Computed values

Task: estimate the r2SCAN+rVV10 result for TiCl4 adsorbed on H-terminated Ge(100)-(2×1) with one H per dimer atom (coverage 0.78 per nm², intact) (remark: not checked against measurements).
Answer: adsorption energy, defined as E(adsorbate/surface) − E(surface) − E(free adsorbate) -0.43 eV

Task: estimate the ωB97M-V//r2SCAN+rVV10 result for EtSH adsorbed on chlorinated rutile TiO2(110), with 2.6 terminal Cl and 2.6 bridging Cl per nm² (coverage 0.87 per nm², intact) (remark: not checked against measurements; depends on the slab's thickness).
Answer: adsorption energy, defined as E(adsorbate/surface) − E(surface) − E(free adsorbate) -1.33 eV

Task: estimate the ωB97M-V//r2SCAN+rVV10 result for HNMe2 adsorbed on bare InP(110) (coverage 0.68 per nm², intact) (remark: the same calculation in r2SCAN+rVV10 missed its lab check).
Answer: adsorption energy, defined as E(adsorbate/surface) − E(surface) − E(free adsorbate) -1.50 eV

Task: estimate the vdW-DF2 result for MeSO3H adsorbed on bare W(110) (coverage 0.88 per nm², intact) (remark: the same calculation in r2SCAN+rVV10 missed its lab check; at best metastable, as a reacted form is lower in r2SCAN+rVV10).
Answer: adsorption energy, defined as E(adsorbate/surface) − E(surface) − E(free adsorbate) -0.70 eV

Task: estimate the r2SCAN+rVV10 result for MoO2Cl2/graphene (freestanding) (coverage 0.77 per nm², intact) (remark: not checked against measurements).
Answer: adsorption energy, defined as E(adsorbate/surface) − E(surface) − E(free adsorbate) -0.39 eV

Q: What does rev-vdW-DF2//r2SCAN+rVV10 give for SiMe3(NMe2) adsorbed on Si0.5Ge0.5(100)-(2×1), with one Cl on each dimer atom (coverage 0.82 per nm², intact) (remark: not checked against measurements; one random arrangement of the alloy)?
A: The adsorption energy, defined as E(adsorbate/surface) − E(surface) − E(free adsorbate) is -0.46 eV.

Q: What does r2SCAN+rVV10 give for Sn(NMe2)4 adsorbed on bare monoclinic HfO2(-111) (coverage 0.76 per nm², intact) (remark: not checked against measurements)?
A: The adsorption energy, defined as E(adsorbate/surface) − E(surface) − E(free adsorbate) is -3.48 eV.

Task: estimate the RPBE-D3//r2SCAN+rVV10 result for ClF3 adsorbed on H-terminated Si(100)-(2×1) with one H per dimer atom (coverage 0.85 per nm², intact) (remark: not checked against measurements; at best metastable, as a reacted form is lower in r2SCAN+rVV10).
Answer: adsorption energy, defined as E(adsorbate/surface) − E(surface) − E(free adsorbate) -0.37 eV

Q: What does optB88-vdW//rev-vdW-DF2 give for O2* on NiSi(010) (Ni/Si termination, cell with b < a < c) (remark: the same calculation in rev-vdW-DF2 missed its lab check; some starts fell apart, so it may be short-lived)?
A: The energy of adsorption (negative = exothermic) is -3.37 eV and the formation energy ΔEf with respect to gaseous H2O and H2 is 1.40 eV.

Q: What does r2SCAN+rVV10//rev-vdW-DF2 give for AlH3(N(CH3)3) adsorbed on Al/Sc-terminated Al3Sc(111) precovered with 10.3 Sc per nm² (1.16 nm² cell) (remark: the same calculation in rev-vdW-DF2 missed its lab check on clean surfaces; may include the slab's own magnetism; it may split as it lands)?
A: The energy of adsorption (negative = exothermic) is -2.92 eV.

Q: What does ωB97M-V//r2SCAN+rVV10 give for Hf(MeCp)2Me(OMe) adsorbed on amorphous Al2O3 with 7.2 OH per nm² (coverage 0.45 per nm², intact) (remark: not checked against measurements; one small patch, and a learned potential made the glass; the surface is metastable, as it has a lower form; a bond of the surface opens)?
A: The adsorption energy, defined as E(adsorbate/surface) − E(surface) − E(free adsorbate) is -1.68 eV.

Task: estimate the CCSD(T)-corrected RPA+rSE//r2SCAN+rVV10 result for H2S on 4H-SiC(0001) terminated by one H atom per surface Si atom (coverage 1.02 per nm², intact) (remark: not checked against measurements).
Answer: adsorption energy, defined as E(adsorbate/surface) − E(surface) − E(free adsorbate) -0.11 eV